First-principles data

ordered Mg₀.₅Zn₀.₅Se(112̄0) slab [P3m1], 8.2 Å thin film by HSE06@PBE → E_vac − E_VBM 6.70 eV
Al1 In2 P3(010) slab [Cc], 10.5 Å thin film by HSE06@PBE → E_vac − E_VBM 5.73 eV
ordered Ge₀.₅Si₀.₅O₂(001) slab [P2₁], 7.0 Å thin film by PBE+D3(BJ) → E_vac − E_VBM 8.02 eV
ordered Si₁.₅Ge₀.₅C(100) slab [Imm2], 8.0 Å thin film by r2SCAN meta-GGA → E_vac − E_VBM 5.37 eV
Al2 As3 Ga1(100) slab [I4̄m2], 10.1 Å thin film by HSE06 hybrid DFT → E_vac − E_VBM 5.64 eV
bismuth telluride [R3̄m], free-standing 2D crystal, 3 ML by vdW-DF-cx → E_vac − E_VBM 5.02 eV; vs measured: Bi2Te3 (R-3m): ionisation energy = 5.3 eV (photoemission threshold)
C2 Si1 Zr1(112̄0) slab [P6₃mc], 6.6 Å thin film by DFT (PBEsol) → E_vac − E_VBM 3.55 eV
stishovite (SiO2) [P42/mnm], (001) surface, 4.0 Å film by DFT (PBEsol) → E_vac − E_VBM 6.95 eV; vs measured: SiO2 (amorphous): ionisation energy = 9.4 eV
vacancy-ordered double perovskite cesium hexachlorostannate(111) slab, 18.6 Å thin film by DFT-LDA → E_vac − E_VBM 6.97 eV
alumina(010) slab [Pnnm], 9.7 Å thin film by r2SCAN meta-GGA → E_vac − E_VBM 7.82 eV
In6 S1 Se5 [Cm], free-standing 2D crystal, 2 ML by r2SCAN+rVV10 (remark: doubtful) → E_vac − E_VBM 6.02 eV
Br1 Hg2 P1(112̄0) slab [R3m], 8.6 Å thin film by revPBE → E_vac − E_VBM 5.00 eV